According to HSE06 + spin-orbit coupling, electrons in the conduction band of K3NO4 (potassium orthonitrate) (No. 62) has a maximum power factor per unit relaxation time (PF/τ) at 300 K of 3.1 ×10¹⁰ W/(m K² s), a maximum power factor per unit relaxation time (PF/τ) at 600 K of 8.4 ×10¹⁰ W/(m K² s) and a maximum power factor per unit relaxation time (PF/τ) at 900 K of 15 ×10¹⁰ W/(m K² s).

According to r2SCAN+U, ZnMn3O7 (R-3) (at 600 K) has an intragranular κ_lat along the a axis (grain size 100 nm) of 9.3 W/mK, a lattice thermal conductivity along the b axis within a single 100 nm grain of 9.3 W/mK and a κ_L ∥ c (within one 100 nm grain) of 2.4 W/mK.